* Mg2Pd5 (C2/m): r2SCAN, quasi-harmonic to first order r²SCAN orientation-averaged coefficient of linear thermal expansion at room temperature 13.7 ppm/°C, average linear thermal expansion coefficient from 300 to 1000 K calculated with r2SCAN 14.2 ppm/°C, r2SCAN Grüneisen parameter γ at room temperature 2.10, thermal pressure coefficient αK_T at room temperature calculated with r²SCAN 5.40 MPa/K
* TaNiB$_{2}$ (Pnma): r2SCAN volumetric mass density 11.46 g/cm³, signed distance to the hull of all other phases (positive above) -49 meV atom⁻¹, crystal binding energy relative to isolated atoms 6.92 eV atom⁻¹, N(E$_{F}$) 0.21 per eV per atom [experiment: TaNiB2 (phase not stated): density = 10.1 g/cm³]
* FeSbO4 (I41md): r2SCAN, Reuss's bound at 300 K B$_{R}$ (300 K, r2SCAN) 194.7 GPa
* K$_{2}$ZnSiTe$_{4}$ (I$\bar{4}$2m): evGW0 computed band gap E$_{g}$ 2.41 eV
* TiV$_{5}$ (P$\bar{1}$): r2SCAN formation enthalpy 0.03 eV atom⁻¹
* PtAg$_{8}$ (I4/mmm): r2SCAN formation enthalpy -0.01 eV atom⁻¹
* Nb$_{4}$CoSi(001) surface (P4/mcc), nonmagnetic calculation: r2SCAN surface energy γ 2.68 J m⁻²
* NaHoCl$_{4}$ (P$\bar{1}$): HSE06 (remark: 4f levels left out) computed minimum direct band gap 6.00 eV
* ZrRuZn4 (F-43m), (110) surface: r2SCAN vacuum work function 4.34 eV
* UMg$_{3}$Ni$_{8}$ (R3m): r2SCAN (remark: the magnetic order is undecided) largest local moment 1.64 μ_B, magnetization 0.03 T, abs((N_↑ − N_↓)/(N_↑ + N_↓)) at E$_{F}$ 41 %
* NbV$_{2}$P (P4$_{2}$/n): r2SCAN formation enthalpy -0.66 eV atom⁻¹
* ScCu$_{4}$Hg (F$\bar{4}$3m): r2SCAN formation enthalpy -0.23 eV atom⁻¹
* Ba2S3 (C2/m): r2SCAN+rVV10 average volume per atom 29.6 Å³/atom
* tetragonal InTe (I4/mcm), (321) surface: r2SCAN surface energy γ 0.21 J m⁻²
* Co$_{4}$Ni$_{3}$(107) surface (I4/mmm): r2SCAN vacuum work function 4.98 eV
* Ba$_{3}$SrTi$_{4}$O$_{12}$ (I4mm): HSE06 computed band gap E$_{g}$ 3.32 eV
* La2SnSe5 (Pbam): HSEsol volumetric mass density 6.62 g/cm³, signed distance to the hull of all other phases (positive above) -2 meV atom⁻¹ [experiment: La2SnSe5 (tetragonal): density = 6.23 g/cm³]
* Ba$_{2}$MnB$_{6}$O$_{12}$ (R$\bar{3}$): r2SCAN+U formation enthalpy -2.85 eV atom⁻¹
* YNb$_{2}$O$_{5}$N (P2$_{1}$/c): r2SCAN volumetric mass density 5.55 g/cm³, signed distance to the hull of all other phases (positive above) 77 meV atom⁻¹, crystal binding energy relative to isolated atoms 6.89 eV atom⁻¹
* Ni$_{3}$Zn(112) surface (I4/mmm): r2SCAN surface energy γ 1.83 J m⁻²
* Pd$_{15}$PtCd$_{4}$(112) surface (P4/mmm): r2SCAN surface energy γ 1.52 J m⁻²
* MnSn (P4/nmm), double counting: fixed, bands: r2scan, kelvin: 600: r2SCAN+DMFT at 600 K with a fixed double counting proportion of states on the magnetic ions at the poorer edge of the DMFT band gap, defined as 0 if the gap is absent or set by a broad band 0.00 %
* ZnAlSbTe (Pmn2$_{1}$): r2SCAN computed band gap E$_{g}$ 1.81 eV
* pyrochlore Y$_{2}$Ir$_{2}$O$_{7}$, nonmagnetic calculation: r2SCAN average volume per atom 11.9 Å³/atom